First-principles data

2×2 In adatom structure of clean InN(0001), reaction GeH4(g) → GeH3* + H* (dissociative adsorption; GeH3 goes to the In rest atom and H to the In adatom) at an adatom and the nearest rest atom (bare In and bare In), in-plane supercell area 1.30 nm² / rev-vdW-DF2//r2SCAN+rVV10 (remark: r2SCAN+rVV10 missed its lab check on barriers; its electronic state is in doubt; the path was followed in a higher electronic state; the surface has already gained unpaired spins) / energy barrier measured from the adsorbed state 0.55 eV / overall energy barrier (largest rise from any state to a later one) 0.55 eV